Simulation summary

RhI3 (rhodium iodide) (P-1, #2) by r²SCAN+rVV10 => density 6.30 g/cc, signed distance to the hull of all other phases (positive above) 53 meV per atom, cohesive energy 2.85 eV atom⁻¹ [measured: RhI3 (C2/m): density = 6.4 g/cm³]
PdAu2O4 (palladium gold oxide) (P4/m, #83) by DFT (PBEsol) => density 8.67 g/cc
K2PdH4F8 (P-1) by r²SCAN+rVV10 => density 2.87 g/cc, signed distance to the hull of all other phases (positive above) 36 meV per atom, cohesive energy 3.55 eV atom⁻¹
Zr6P2O (C2/m) by r²SCAN+rVV10 => density 6.54 g/cc, signed distance to the hull of all other phases (positive above) 22 meV per atom, cohesive energy 6.56 eV atom⁻¹, electronic DOS g(EF) 0.52 per eV per atom
intermetallic K14Cd9Tl21 (P-62m, #189) by r2SCAN meta-GGA => density 6.47 g/cc, signed distance to the hull of all other phases (positive above) -8 meV per atom, cohesive energy 1.66 eV atom⁻¹, electronic DOS g(EF) 0.17 per eV per atom
LiSn (I213) by r2SCAN meta-GGA => density 5.00 g/cc, signed distance to the hull of all other phases (positive above) 9 meV per atom, cohesive energy 2.74 eV atom⁻¹, electronic DOS g(EF) 0.28 per eV per atom
RhAs2 (rhodium arsenide) (Pa-3, #205) by DFT (PBEsol) => density 8.12 g/cc, electronic DOS g(EF) 0.85 per eV per atom [measured: RhAs2 (CoSb2 type, P21/c): density = 8.09 g/cm³ (pycnometry)]
CsGeF3 (R3m, #160) by r2SCAN meta-GGA => density 4.10 g/cc, signed distance to the hull of all other phases (positive above) 98 meV per atom, cohesive energy 4.06 eV atom⁻¹
Tl2I2O3 (C2/m, #12) by r²SCAN+rVV10 => density 7.12 g/cc, signed distance to the hull of all other phases (positive above) 33 meV per atom, cohesive energy 2.92 eV atom⁻¹
TlYSe2 (thallium yttrium selenide) (R3m, #160) by r2SCAN meta-GGA => density 6.38 g/cc, signed distance to the hull of all other phases (positive above) 19 meV per atom, cohesive energy 4.41 eV atom⁻¹ [measured: TlYSe2 (monoclinic): density = 6.34 g/cm³ (X-ray)]
CaCl2 (calcium chloride) (Fm-3m, #225) by r²SCAN+rVV10 => density 2.49 g/cc, signed distance to the hull of all other phases (positive above) 41 meV per atom, cohesive energy 4.38 eV atom⁻¹ [measured: CaCl2 (Pnnm): density = 2.15 g/cm³ (given as specific gravity), cohesive energy = 4.23 eV per atom]
Hg2Zn2S3O12 (R-3c, #167) by r²SCAN+rVV10 => density 5.27 g/cc, signed distance to the hull of all other phases (positive above) 80 meV per atom, cohesive energy 3.88 eV atom⁻¹
wurtz-stannite CdLi2GeO4 by r²SCAN+rVV10 => density 4.77 g/cc, cohesive energy 4.47 eV atom⁻¹
MgGaSi (magnesium gallium silicide) (P4/nmm, #129) by r2SCAN meta-GGA => density 3.60 g/cc, signed distance to the hull of all other phases (positive above) 237 meV per atom, cohesive energy 2.96 eV atom⁻¹, electronic DOS g(EF) 0.35 per eV per atom
LiBaLuSe3 (Cmcm) by r²SCAN+rVV10 => density 6.07 g/cc, signed distance to the hull of all other phases (positive above) -19 meV per atom, cohesive energy 4.85 eV atom⁻¹
Y2TcSi2 (C2/m) by r2SCAN meta-GGA => density 5.47 g/cc, cohesive energy 5.57 eV atom⁻¹, electronic DOS g(EF) 0.464 per eV per atom